DFT results

langasite-type SnGa₅La₃O₁₄(101̄0) surface (Ga termination above O, from the bulk band edges) was studied in hybrid DFT (HSE06), where its CBM depth below vacuum equals 3.58 eV.

Within hybrid DFT (HSE06), a (110) slab of lithium iodate (LiIO₃) in Pna2₁ (LiO termination above Li, from the bulk band edges) is found to have a CBM depth below vacuum of 2.53 eV.

Within DFT (r2SCAN), the (100) surface of Ba2MgMoO6 in Fm-3m (ending in MgMoO4 over O, from the bulk band edges) is found to have a CBM depth below vacuum of 4.10 eV.

MgCu₂SiTe₃S(001) surface in Cm (half a plane of Cu termination above 2 Te, from the bulk band edges) was studied in hybrid DFT (HSE06), where its CBM depth below vacuum equals 3.32 eV.